Simulation summary

ZnMoN₂ (zinc molybdenum nitride) [P6₃/mmc, hexagonal] was studied in r2SCAN meta-GGA, where its K0 equals 276 GPa.
The (0001) surface of Ra2CuO2Cl [R-3m] was studied in r2SCAN+U+rVV10, where its specific surface energy equals 0.54 J/m².
TaIBr4 [Pmmn] was studied in r2SCAN meta-GGA, where its E_form equals -0.94 eV per atom.
Within r2SCAN meta-GGA, MnCoP (manganese cobalt phosphide) [Pnma, orthorhombic] is found to have a K0 of 172 GPa.
A (021)-oriented surface of ZnTi₄N₃ (zinc titanium nitride) [Cmcm, orthorhombic] was studied in r2SCAN meta-GGA, where its work function equals 3.42 eV.
CaPtGe [Pnma] was studied in the bands' velocities (r2SCAN, with PBEsol's spin-orbit correction), where its bare plasma frequency from the r2SCAN functional, after any correction for spin-orbit effects equals 3.80 eV.
Within HSEsol, BaCdGa₄O₈ (barium cadmium gallium oxide) [Imm2, orthorhombic] is found to have a calculated Eg (direct) of 4.13 eV, a calculated Eg (with SOC) of 4.08 eV, a density of 5.84 g/cm^3 and an energy relative to competing phases of 30 meV/atom.
Within r2SCAN meta-GGA, MoMn₂B₄ (molybdenum manganese boride) [Immm, orthorhombic] is found to have a principal plasma energy ratio ħω_p,mid/ħω_p,max of 0.99, a flat-surface solar absorptance of 43 %, a T_vis (daylight, 10 nm thick film) of 21 %, a −ε′/ε″ (633 nm) of 0.00, a spectral reflectance at 633 nm of 54 % and a difference in %R between polarizations (λ = 633 nm) of 11 points.
HgZn2S3 [Cc] (temperature: 300) was studied in HSE06 hybrid DFT, where its c-axis lattice thermal conductivity at 300 K from the Boltzmann transport equation with HSE06 equals 3.48 W m-1 K-1.
A (001)-oriented surface of Mn-Pd-Au compound Mn₂Pd₅Au₅ [C2/m, monoclinic] was studied in r2SCAN meta-GGA, where its specific surface energy equals 1.39 J/m².
Zr₄CuGe (zirconium copper germanide) [I422, tetragonal] was studied in DFT (PBEsol), where its lowest principal resistivity ρ_min at 300 K (phonon scattering only) equals 55.23 μΩ·cm, its ρ_max/ρ_min over crystal directions equals 1.78, its phonon contribution to the electrical resistivity at 77 K (Ziman formula) equals 13.22 μΩ·cm, its phonon-limited (1/ρ)(dρ/dT) at T = 300 K equals 0.356 % per K, its electron mean free time in the Drude model at 300 K equals 6.5 fs and its plasma frequency (PBEsol) equals 3.10 eV.
Within r2SCAN meta-GGA, the Tc-Co compound Tc₈Co [I4/mmm, tetragonal] is found to have a density of 11.03 g/cm^3, an energy relative to competing phases of 187 meV/atom, an atomization energy per atom of 5.90 eV per atom and an electronic density of states at the Fermi level N(EF) of 1.03 per eV per atom.
Within r2SCAN meta-GGA, RuP₄ (ruthenium phosphide) [P2₁/c, monoclinic] is found to have a r2SCAN-BTE κl ∥ a at 300 K of 28.34 W m-1 K-1, a b-axis κl at T = 300 K obtained by solving the BTE with the r²SCAN functional of 21.52 W m-1 K-1, a c-axis lattice thermal conductivity at 300 K from the Boltzmann transport equation with r2SCAN of 27.58 W m-1 K-1, a Λ at κ_cum/κL = 0.5 (r2SCAN phonon BTE, 300 K) of 145.1 nm, an isotopically pure average lattice thermal conductivity at 300 K (r2SCAN, BTE) of 26.93 W m-1 K-1 and a four-phonon contribution to the total scattering rate of heat-carrying phonons at 300 K (BTE, r2SCAN) of 1.6 %.
B6 Ba3 Ge2 O16 [P1̄, triclinic] was studied in r2SCAN+rVV10, where its magnetization M equals 0.00 Bohr magnetons per atom.
cubic Lu₂O₃ was studied in r2SCAN meta-GGA, where its DOS effective mass of electrons mde equals 0.44 m₀, its hole DOS mass equals 6.63 m₀, its smallest vertical gap to the next band up among states near the conduction band edge equals 0.92 eV, its minimum directional electron effective mass equals 0.45 m₀, its electron effective mass in the heaviest direction equals 0.45 m₀ and its splitting between the spin-up and spin-down conduction band minima equals 0.00 eV.
Within r2SCAN meta-GGA, Ti₂GaN MAX phase is found to have a density of 5.78 g/cm^3, an energy relative to competing phases of -41 meV/atom, an atomization energy per atom of 5.57 eV per atom and an electronic density of states at the Fermi level N(EF) of 0.41 per eV per atom. Measurements on it find a density of 5.75 g/cm³ (hexagonal, from lattice parameters).